DFT results

r2SCAN + Boltzmann transport with a constant mean free path predicts that B2 PdIn (r2SCAN-relaxed structure) (remark: this method missed its lab check) has an ordinary weak-field Hall coefficient at 295 K (negative if electron-like) of 0.649 ×10⁻¹⁰ m³/C. scalar-relativistic r2SCAN gives an isolated system of one neutral chromium atom and one neutral zirconium atom (chromium projectile, zirconium target at rest, energies in the laboratory system, classical scattering by the repulsive branch of the lowest state identified) (remark: not checked against measurements) a nuclear stopping cross section (at 157 eV) of 262 eV Å², a nuclear stopping cross section (at 471 eV) of 512 eV Å², a nuclear stopping cross section (at 1570 eV) of 964 eV Å² and a nuclear stopping cross section (at 4710 eV) of 1470 eV Å². r²SCAN predicts that Ag at the [1-10]-tilt Σ3 (112) coherent twin boundary in body-centered cubic Mo (taking the place of molybdenum atoms, 8.22 solute atoms per square nanometre) (remark: the solute changed the boundary's structure) has a shortest Ag-Ag distance of 2.73 Å, a shortest Ag-Mo distance of 2.76 Å, a Bader charge of the Ag solute of -0.46 e and an expansion normal to the boundary, relative to the clean one of 0.15 Å. r2SCAN-D4//ωB97X-D3(BJ) predicts that the gas-phase dissociative electron attachment e⁻ + ZrMeF2 → ZrMeF⁻ + F (remark: not checked against measurements) has a thermochemical threshold energy at 0 K of 6.18 eV. ωB97X-D3(BJ) gives gaseous GaH2⁻ (singlet, anion of: gallium dihydride) a Hirshfeld charge on the Ga atom of -0.45 e and a Hirshfeld charge on each H atom of -0.28 e. B2GP-PLYP-D3(BJ)//ωB97X-D3(BJ) gives gaseous FeOBr2⁻ (sextet, anion of: dibromooxoiron) (remark: the quartet is spin-contaminated, so the true gap may differ much) an electronic energy of the quartet relative to the sextet of 0.31 eV. r²SCAN predicts that the B interstitial in Cu (space group Fm-3m, no. 225) (p(B2H6) = p(H2) = 1 bar, assuming no compound formation) (remark: this method missed its lab check on heats of solution) has a log10 of the solubility in B atoms per host atom (100 °C) of -16.8, a log10 of the solubility in B atoms per host atom (400 °C) of -7.0 and a log10 of the solubility in B atoms per host atom (800 °C) of -2.4. r2SCAN with HSE06 band edges gives Sn on the Y site in Al3 N4 Y1 (space group Cm, no. 8) (ordered alloy, at the chemical-potential limit that minimizes the defect formation energy, μ_Sn = 0 eV and μ_Y = -2.89 eV referenced to the elements) (remark: the host itself is unstable; the chemical potentials are unsure; not checked against measurements) a formation energy with Fermi level at valence band top (charge +1) of -2.65 eV, a formation energy with Fermi level at valence band top (charge -1) of 4.96 eV and a formation energy with Fermi level in mid gap of -0.79 eV.